DFT results

LC-ωPBE-D3(BJ)/SMD//B3LYP-D4 run on wet chemical oxidation of the Si-Si bond in silicon (cluster model SiH(SiH3)F-SiH3) by aqueous HO2⁻, 3 further explicit waters, etchant at 1 mol/L, an alternative to the lowest path found, multistep oxidation (remark: this method missed its lab check; rough, as a constrained structure stands in for a saddle) finished: maximum Gibbs energy rise from the reactants or any minimum to a later transition state at 25 °C = 49.1 kJ mol⁻¹
RPBE run on Cu(111) under 1.5% of biaxial tension finished: work function = 4.5 eV